Calculated properties

* Fe3GeTe (P-6m2, hexagonal): r²SCAN volume 16.1 Å^3/atom
* VAsO4 (I41md, tetragonal): r2SCAN+rVV10 volume 9.7 Å^3/atom